DFT results

| compound | symmetry | system | theory | remark | result |
|---|---|---|---|---|---|
| BaPtS6 | P-1, No. 2 | - | GLLB-SC | - | calculated band-gap energy 2.51 eV |
| HfZrCGe | P-6m2, No. 187 | substitutional W on the Zr site (W_Zr), 1 of 8 replaced | DFT (LDA) | - | electronic DOS in a window of about ±0.4 eV centered on the Fermi energy 0.397 states/eV per atom |
| CuC4N2H4Cl2 | - | neutral C-on-N antisite in a sheet, 26-atom cell | r2SCAN+rVV10 | - | total magnetic moment per cell 1 μB; largest local spin magnetic moment μ_spin 0.602 μB |
| HfTe | - | (11-20) film, about 7 Å thick, with Se for the outermost Te | DFT-HSE06 | doubtful: this k-mesh is coarse for a metal | VBM depth below vacuum 3.58 eV |
| NaLiN6 | P2/m | - | DFT-r2SCAN | - | mean atomic volume 12.1 A^3/atom |
| CsReCl6(11-20) slab | R-3, No. 148 | film thickness 9.3 Å | DFT (LDA) | doubtful: it includes the strain energy of another functional's geometry | surface energy 0.15 J m-2 |
| InGa2Al2P5 | Cm | neutral P vacancy (next to 1 Al, 2 Ga and 1 In), 30-atom cell | r2SCAN+D4 | doubtful | total magnetic moment per cell 0.333 μB; largest local spin magnetic moment μ_spin 0.040 μB |
| HfS(110) slab | I41md, No. 109 | film thickness 11.9 Å | DFT-r2SCAN | - | mean nearest-neighbor separation 2.557 Å; film thickness (nucleus to nucleus) 11.09 Å; shortest interatomic contact 2.473 Å |